Simulation summary

## bare InAs(110), etch step (*As)2(*AsF)InF → the surface without it + InF(g) (InF leaving; once the site has reacted with 1 F2), 1.57 nm² cell
r2SCAN+rVV10 results
remark: not checked against measurements
energy of reaction with the products at infinite separation: 2.42 eV
product desorption energy: 1.64 eV

## fluorinated monoclinic ZrO2(-111), with 18.0 F per nm², reaction Zr(Me2amd)* + 3 F* → Zr vacancy + ZrF3(Me2amd)(g) (Me2amd = N,N'-dimethylacetamidinate) at a top Zr atom (originally bonded to 6 F; already out on the surface, 6.4 Å from its lattice site), in a rebuilt form of the surface, 1.33 nm² cell
RPBE//r2SCAN+rVV10 results
remark: not checked against measurements; includes a rearrangement of the surface; the surface has many rebuilt forms, and lower ones may exist; the surface is metastable, as it has a lower form
energy cost of releasing the etch product from the surface into the gas phase: 0.31 eV

## IrO2 in P4_2/mnm, Mo diffusion by exchange with a vacancy, on the Ir sublattice, in a pair with one Ir vacancy
RPBE on r2SCAN geometries results
remark: not checked against measurements; a lower path may be missing; activation energies built on it missed their lab check
migration barrier in all three dimensions: 4.83 eV
highest saddle-point energy for solute jumps, relative to the most stable solute–vacancy pair: 4.43 eV

## Si–Si bond rupture in aqueous medium with HF as the etching species (silicon represented by the cluster SiF3–Si(OH)3), with 3 extra explicit water molecules and 1 M etchant, via an associative route
PBE0-D3(BJ)/SMD//B3LYP-D4 results
remark: this method missed its lab check
Gibbs free energy barrier at 25 °C (largest rise from the reactants or any preceding minimum, including off-path minima): 100.9 kJ/mol
log10 of the pseudo-first-order Eyring rate constant per bond in s⁻¹ at 25 °C and 1 mol/L etchant: -4.9